Formula & Space group & System & Method & Remark & Result \\
\hline
CaYAuSn & F$\bar{4}$3m & - & HSE03 & - & density of states within about 0.4 eV of the Fermi level 0.341 states/eV per atom; shear modulus (Hill average) 31.14 GPa; Young's modulus (Hill average) 79.57 GPa; elastic constant C11 95.69 GPa; elastic constant C12 41.49 GPa; elastic constant C44 34.18 GPa \\
AgCu$_4$ & C2/m & Fe$_{\mathrm{Cu}}$ center, substituted fraction x = 1/24 & r²SCAN & - & density of states within about 0.4 eV of the Fermi level 0.312 states/eV per atom; spin polarisation near the Fermi level -14.66 %; net spin moment of the cell 3.024 μB; largest spin moment on one atom 3.118 μB \\
Ti$_3$Ir$_2$Sn$_3$ & P$\bar{6}$2m & W$_{\mathrm{Ti}}$ center, substituted fraction x = 1/9 & LDA & doubtful: the average over energy may be far from the value at the Fermi level itself, and can even change the other way & density of states within about 0.4 eV of the Fermi level 0.717 states/eV per atom \\
Pt5S5Se4Te & P3m1 & neutral S-on-Pt antisite (site 1 of 5), 45-atom cell & rev-vdW-DF2 & - & density of states within about 0.4 eV of the Fermi level 0.244 states/eV per atom \\